DFT results

At the PBEsol level, Hf3Pt [Pm-3n] shows a bulk modulus of 159 GPa.

According to PBEsol, Zr4FeCu3 [Pmmm] has a density of 7.720 g/cm³, a mean distance to the nearest neighbour of 2.722 Å, a lattice constant a of 3.159 Å, a lattice constant b of 4.579 Å, a lattice constant c of 9.093 Å and a mean distance from the Zr site to its first shell of neighbours of 2.923 Å.

According to rev-vdW-DF2, HfZr2PtS8 [P2/m] has a formation energy of -1.37 eV per atom.

According to RPA@PBEsol, RuRh₂Al₃ [P4/mmm] (remark: doubtful: it includes the strain energy of another functional's geometry) has a formation energy of -0.99 eV per atom.

At the PBEsol level, Rb₂MgMnF₆ [P4/mmm] ((001) biaxial strain, ε = +1%) (remark: not the ground state) shows a computed band gap of 2.05 eV.

According to r2SCAN+rVV10, RuCo₂Ni₂Si₁₀ [R3m] ((0001) biaxial strain, ε = -3.6%) has a density of states within about 0.4 eV of the Fermi level of 0.238 states/eV per atom.

At the HSE06 level, NaCdInCl6 [P312] shows an electron effective mass of 0.46 electron masses.

According to PBEsol, rhombohedral LN [R3c] has a lowest optical phonon at the zone centre (negative if imaginary) of 148.5 cm⁻¹, a mean electronic relative permittivity of 5.483, a long-wavelength refractive index (mean over directions) of 2.342 and a birefringence (extraordinary less ordinary index) of -0.036. In the lab, it shows an electronic permittivity of 4.5 (single crystal, at 1060 nm, square of refractive index at 1.06 um), a refractive index of 2.2 (at 1550 nm) and a size of the birefringence of 0.09 (single crystal, at 589 nm).

At the DD-RSH-CAM level, C8H16N2O8S2 [P-1] (at 4 GPa) shows a computed smallest direct gap of 6.423 eV.

At the PET-OMAD-S (machine-learned potential) level, Lu₂AsTe [P3m1] shows a formation energy of -1.24 eV per atom.

According to EAM (force field), hcp copper has an elastic Debye temperature of 329.1 K. As measured, Cu (fcc, Fm-3m) has a Debye temperature of 315 K.

According to r2SCAN, triuranium silicide [I4/mmm] (starting from orthorhombic Fmmm) (remark: without LO-TO splitting) has a highest zone-center phonon of 300 cm⁻¹.

According to r2SCAN+D3(BJ), ordered Hf₀.₇₅Ti₀.₂₅Se₂ [R3̄m] has a formation energy of -1.48 eV per atom.

At the HSE06 level, ordered Hf₀.₅Ti₀.₅Ag₅ [I4/mmm] (uniaxial strain ε = +1% along [001]) shows a computed band gap of 0.00 eV.

According to r2SCAN, AgCu₂Al [Pm] (uniaxial strain ε = +2.4% along [010]) has a volume of 13.8 Å³ per atom.

At the PBEsol level, Sr5PbSe6 [P-31m] shows a static dielectric constant of 18.0.

At the PBEsol level, Y₃PSb₂ [P3̄m1] shows a bulk modulus of 73 GPa.

According to PBEsol, Ca₂BiSbO₆ [R3̄] has a formation energy of -2.16 eV per atom.

At the r2SCAN level, Ru₅CoPd₃Pt [Pmm2] (remark: doubtful) shows a magnetic moment of 0.33 μB per atom.

According to HSE06, Co₃Ni₃Ru₂ [Pmmm] has a magnetic moment of 1.42 μB per atom.

At the optPBE-vdW level, RbKMg₂BiSb [Aem2] shows a volume of 34.4 Å³ per atom.

According to MS-PBEl, Na₂LiFeH₆ [P3̄m1] (moments aligned ↑↑↓) has a magnetic moment of 0.03 μB per atom.

At the LAK level, Bi₆O₈Se [R3̄] shows an electron effective mass of 0.52 electron masses.

At the HSE06+D3(BJ) level, C12H14N4O6Zn [P-1] (at 0.5 GPa) shows a computed band gap of 4.02 eV.

At the AM05 level, Y₃CuO [P4/mbm] shows a density of states within about 0.2 eV of the Fermi level of 0.770 states/eV per atom.

At the PBEsol level, RbKCdO2 [I4mm] (-1.5% biaxial strain in the (001) plane) shows an onset of strong absorption (10 per μm) of 2.918 eV, a reflectance at 589 nm of 13.90 %, a refractive index at 589 nm of 2.189, an extinction coefficient at 589 nm of 0.013, a refractive index at 193 nm of 1.377 and an extinction coefficient at 193 nm of 0.569.

According to AM05, Mo₃Sb [Pm3̄n] ((001) biaxial strain, ε = +1%) has a computed band gap of 0.00 eV.

At the HSE06 level, BeZnPb₂As₄ [Ama2] (remark: doubtful: it includes the strain energy of another functional's geometry) shows a formation energy of -0.08 eV per atom.

According to HSE06, Ir₂NbGe₂ [I4/mmm] has a computed band gap of 0.00 eV.

At the HSEsol level, niobium monosulfide [P6₃/mmc] (B4-type starting model) (remark: doubtful: it includes the strain energy of another functional's geometry) shows an energy relative to the NiAs type structure of 590.2 meV/atom.

At the r2SCAN level, TiMnV4Mo2 [Pmmn] (-0.8% biaxial strain in the (001) plane) shows a volume of 13.8 Å³ per atom.

According to r2SCAN, rock-salt beryllia has a computed smallest direct gap of 9.625 eV. Experimentally, BeO (P63mc) has a band gap of 10.6 eV.